compound, space group, theory, theoretical density [g/cm^3], E_compound − E_competing phases [meV per atom], cohesive energy (E_coh) [eV atom⁻¹]
AgNa2PO4, "I-4, no. 82", r²SCAN, 3.77, 34, 4.43